Compound	Method	Remark	Energy change on exchange with a surface atom [eV]
a single Co adatom on one layer of pseudomorphic Cu on Pt(111)	r2SCAN+rVV10	it's partly embedded in the top layer; the added element's arrangement is assumed	-0.336
a single Cu adatom on Al(111) with Ag in a quarter of its top layer	r2SCAN+rVV10	the added element's arrangement is assumed	-0.333
isolated Ta adatom on Cu(100) under 1.5% biaxial tensile strain	r2SCAN+rVV10	functionals disagree on its spin	-1.506
Fe adatom on Ni(100)	RPBE	-	-0.106
single W adatom on the Mo(110) surface whose outermost layer is one-quarter Pb	r2SCAN+rVV10	the adatom is metastable, as it's lower once it enters or rearranges the surface; the added element's arrangement is assumed	-2.642